TaWMo<sub>4</sub>CuIr (Pmm2), +1% biaxial strain in the (010) plane | DFT-PBEsol (remark: doubtful: the average over energy may be far from the value at the Fermi level itself, and can even change the other way) | density of states within about 0.2 eV of the Fermi level: 1.145 states/eV per atom
Hg<sub>2</sub>STe (Pmc2<sub>1</sub>), on the lattice of Pb2STe | DFT-PBEsol | mean distance to the nearest neighbour: 2.553 Å | mean distance from the Hg site to its first shell of neighbours: 3.169 Å
PbHgTe<sub>2</sub> (C2/m) | DFT (LDA) (remark: doubtful: it includes the strain energy of another functional's geometry) | energy of formation: -0.18 eV per atom
TaPt<sub>2</sub>Se<sub>3</sub>Te<sub>3</sub> (Cm), at 4 GPa | HSE06+D3(BJ) | density of states within about 0.2 eV of the Fermi level: 0.395 states/eV per atom
LaMn<sub>2</sub>Al<sub>5</sub> (I4/mmm), on the lattice of HfMn2Al5 | DFT (r2SCAN) | mean distance to the nearest neighbour: 2.575 Å | mean distance from the La site to its 12 nearest neighbours: 2.931 Å
Rh3Ni5 (Cmmm) | MACE-MPA-0 (machine-learned potential) | energy of formation: 0.04 eV per atom
Sr2HfTiO6 (I4/m), +4.5% shear strain between [001] and [110] | hybrid DFT (HSE06) | mean electron mass: 0.70 electron masses
BaSr2MgTe4 (Cmmm), P2/m order with 62% unlike pairs | hybrid DFT (HSE06) | calculated band gap: 2.26 eV